First-principles data

* a-InGaZnO$_{4}$ at a low density of 5.53 g/cm³, Ga atom (bonded to 4 O; 3.09 Å from the defect) at an O vacancy holding two H (charge 0; as two H on metals; the missing O was bonded to 3 In and 1 Ga; nearest metals Ga at 1.9 Å, In at 2.3 Å, In at 2.4 Å, In at 2.8 Å and In at 3.6 Å): HSE06 on r2SCAN geometries (remark: such values missed their lab check; a learned potential made the glass; includes a lasting rearrangement of the glass) quadrupole coupling C_Q of ⁷¹Ga 25.7 MHz